First-principles data

- cleavage of the SiHF-Si backbond by OH⁻ in water on an edge of the H-capped Si10 cage model of Si(100), extra explicit waters: 3, etchant: 1 M, mechanism: associative: ωB97M-V/SMD//B3LYP-D4 (remark: this method missed its lab check; no saddle was found, so a constrained structure stands in for it) second-transition-state electronic energy ΔE measured from the isolated reactants (Si–Si bond scission) -89.2 kJ mol⁻¹
- oxidation in water of the germanium–hydrogen bond of Ge(GeH3)2F-H, a cluster representing germanium, by H2O2, 3 more waters included explicitly, 1 mol dm⁻³ etchant, oxidation proceeds stepwise: ωB97M-V/SMD//B3LYP-D4 (remark: this method missed its lab check; probably too high, as this functional overestimates saddles with a long O-O bond) electronic energy of the second transition state relative to the separated reactants (H-O forms, Ge-H breaks and O-O breaks) 91.1 kJ/mol
- aqueous oxidation of the Si-H bond of Si-H at a corner of a ten-atom cage cut from silicon and capped with H, as on a (111) face (a cluster model of silicon) by HO2⁻, 3 more waters included explicitly, 1 mol dm⁻³ etchant, oxidation proceeds stepwise: ωB97M-V/SMD//B3LYP-D4 (remark: this method missed its lab check; probably too high, as this functional overestimates saddles with a long O-O bond) electronic energy of the second transition state relative to the separated reactants (H-O forms, Si-H breaks and O-O breaks) 37.0 kJ/mol
- aqueous cleavage of the Ge-F bond of [GeF5-F]²⁻ by water (helped by HF), microsolvated by 3 additional H2O, c(etchant) = 1 mol/L, dissociative path: ωB97M-V/SMD//B3LYP-D4 (remark: this method missed its lab check; no saddle was found, so a constrained structure stands in for it; continuum solvation is poor at so high a charge) Eel(TS2, Ge–O forming) − Eel(separated reactants) 31.0 kJ mol⁻¹
- Si-Si bond scission (Si cluster model: SiH2(SiH3)-SiH3, etchant: aqueous HO2⁻, O-O bond unbroken), extra explicit waters: 3, etchant: 1 M, mechanism: associative: ωB97M-V/SMD//B3LYP-D4 (remark: this method missed its lab check; no saddle was found, so a constrained structure stands in for it) second-transition-state electronic energy ΔE measured from the isolated reactants (Si–Si bond scission) 11.6 kJ mol⁻¹
- aqueous-phase reaction in which HO2⁻ oxidizes the Ge-Ge bond of the germanium model cluster GeH(OH)2-GeH3, 3 more waters included explicitly, 1 mol dm⁻³ etchant, oxidation proceeds stepwise: ωB97M-V/SMD//B3LYP-D4 (remark: this method missed its lab check; probably too high, as this functional overestimates saddles with a long O-O bond) electronic energy of the second transition state relative to the separated reactants (Ge-O forms, Ge-Ge breaks, O-O breaks and H transfer) 20.5 kJ/mol
- aqueous wet-etch step in which HF breaks the Si-Br bond of SiH2(SiH3)-Br (a cluster model for silicon previously etched with a halogen), extra explicit waters: 3, etchant: 1 M, mechanism: associative: ωB97M-V/SMD//B3LYP-D4 (remark: this method missed its lab check; no saddle was found, so a constrained structure stands in for it) ΔE(TS2, Si–Br cleavage) relative to separated reactants -22.1 kJ mol⁻¹
- the aqueous cleavage of the Zn-O bond of Zn(OH)(H2O)2-OIn(OH)2(H2O) (a cluster model of an oxide of In, Ga, Zn or Sn, such as IGZO or ITO) by oxalic acid, 3 further explicit waters, etchant at 1 mol/L, a path on which the metal first binds the new group: ωB97M-V/SMD//B3LYP-D4 (remark: this method missed its lab check; the vibrations don't confirm a saddle; includes the metal's uptake of water; the metal may hold too few waters; forms with a further bridge, which can be much lower, were left out) Eel(TS2, Zn–O forming) − Eel(separated reactants) -149.1 kJ mol⁻¹